Computed values

Q: What does r2SCAN give for Ga₂Al₂SrBaO₈ (P3̄) (remark: doubtful: the cell and its end members may not have kept one structure)?
A: The enthalpy of mixing ΔH_mix from the P3̄1m end members BaSrAl₄O₈ and BaSrGa₄O₈ is 0.502 meV per atom.